{"compound": "Al3Ti", "space_group": "I4/mmm", "system": "Ti on Al's site paired with interstitial Al, lowest such form found, D022 structure", "method": "PBEsol + dilute-defect thermodynamics", "remark": "not checked against measurements", "effective defect formation energy E_f,eff from the local Arrhenius slope of concentration at 300 °C, stoichiometric compound [eV]": 3.57, "Arrhenius formation energy at 300 °C in Al-rich material (0.2 at.% excess Al) [eV]": 4.52, "Arrhenius formation energy at 300 °C in Ti-rich material (0.2 at.% excess Ti) [eV]": 2.61}